Sn6SiGe3 in Imm2 by HSE → density of states N(E) averaged over approximately EF ± 0.4 eV 0.057 states/eV per atom, E_mix (ref. Sn3Si2 and Sn3Ge2, both Imma) 2.903 meV atom⁻¹
monoclinic In5Ga2AsSb6 in Cm, neutral Ga-site vacancy (VGa) (next to 1 As and 3 Sb), 42-atom cell by HSE → calculated gap between the highest occupied and lowest unoccupied levels 0.000 eV
trigonal Sc3NiGa3Ge2 in P31m, Pb substituting for Ge (PbGe), 1 in 6 by HSE → ΔE_sub 1.54 eV
Ru2GeSn in P4/mmm, neutral Sn-on-Ge antisite, 32-atom cell by TM → density of states N(E) averaged over approximately EF ± 0.4 eV 0.302 states/eV per atom